Compound  Symmetry  Case  Method  Remark  Formation energy E_f of the most favorable swap defect between two different elements [eV]
trigonal Pt2Ga3  P-3m1, #164  elements: metals  r2SCAN  -  1.69
hexagonal NaNbTe2  P-6m2, #187  elements: metals  r2SCAN+rVV10  -  4.24
rhombohedral BiRhO3  R-3, #148  -  HSE06  -  3.03
trigonal W3TeS5  P31m, #157  elements: metals  r2SCAN  -  7.98
hexagonal WRu3  P6_3/mmc, #194  -  r2SCAN  -  0.25
Fe2GaB2  Pmmn  -  r2SCAN  -  1.19
Fe5SiB2  I4/mcm  -  r2SCAN  -  1.48
A15 Ta3Si  Pm-3n  elements: metals  r2SCAN  -  0.82
tetragonal BeGeAs2  I-42d, #122  elements: metals  r2SCAN  -  0.84
rhombohedral Bi6UO12  R-3, #148  elements: metals  r2SCAN  -  1.63
K2Cu2ThS4  C2/m  elements: metals  HSE06  -  2.42
trigonal Fe7Co2  P-3m1, #164  -  r2SCAN  -  -0.14
hexagonal Laves phase MoBe2  -  elements: metals  r2SCAN  -  3.97
hexagonal ScMn6Ge6  P6/mmm, #191  elements: metals  r2SCAN  -  2.48
orthorhombic NbGe2  Cmcm, #63  -  r2SCAN  -  2.32
SnTe  Pnma  elements: metals  r2SCAN+rVV10  -  2.02
cubic HfNi2Cd3  Fd-3m, #227  elements: metals  r2SCAN  -  1.16
monoclinic Ba2Cu2ThS5  C2/m, #12  elements: metals  r2SCAN  -  1.59
hexagonal CaHg2  P6/mmm, #191  elements: metals  r2SCAN  -  1.65
rhombohedral Y2Fe17  R-3m, #166  -  r2SCAN  -  2.42
monoclinic Sb2TeSe3  P2_1/m, #11  elements: metals  r2SCAN+rVV10  -  0.80
CuAl2-type Fe2B  -  elements: metals  r2SCAN  -  3.05
cubic Fe2Al3Si  Fd-3m, #227  -  r2SCAN  -  0.98
orthorhombic La2Cu2Ti3O10  Cmce, #64  elements: metals  HSE06  -  2.62
orthorhombic NaScSnO4  Pmc2_1, #26  elements: metals  r2SCAN  -  0.09
A15 W3Si  Pm-3n  elements: metals  r2SCAN  -  2.05
cubic Mg2Sn  -  elements: metals  r2SCAN+rVV10  -  3.30
orthorhombic VNiSi  Pnma, #62  elements: metals  r2SCAN  -  1.86
orthorhombic CsPt2Te3  Pmmn, #59  -  r2SCAN+rVV10  -  0.89
MgMoN2  P63/mmc  elements: metals  r2SCAN+rVV10  -  5.79
Mn4Rh3Te4  R3m  -  r2SCAN  another defect is cheaper  1.30
tetragonal Ba3Ge4  P4_2/mnm, #136  elements: metals  PBEsol  another defect is cheaper  2.70